Compound	Symmetry	System	Method	Result
Sc4BiAs2	#11	neutral Sc vacancy (V_Sc) (3-fold site), 28-atom cell, chemical potentials of the pure elements	r2SCAN+D3(BJ)	formation energy 2.5 eV
Hf2WGa2	#127	(100) face, 6.9 Å thick layer	DFT (LDA)	work function 3.9 eV